First-principles data

| Formula | Symmetry | Case | Functional | Remark | Result |
|---|---|---|---|---|---|
| TaSi5C6 | P3m1 | - | rSCAN | - | electronic density of states near the Fermi level (within about 0.4 eV) 0.155 states/eV per atom |
| AuPdPtSn2 | P3m1, No. 156 | - | PBEsol | - | heat of formation -0.39 eV atom⁻¹ |
| ordered Rb0.5K0.5Br | Fm-3m, No. 225 | at the lattice parameters of RbKCl2 | PET-MAD-S 1.6 (machine-learned potential) | - | lowest optical-branch frequency at the BZ center (negative for an imaginary mode) 115.1 cm^-1 |
| F2LaS2Sb | Pmn21, No. 31 | +1.5% (001) biaxial strain | r²SCAN | without LO-TO splitting | highest-frequency Γ mode without LO–TO splitting 384 cm^-1 |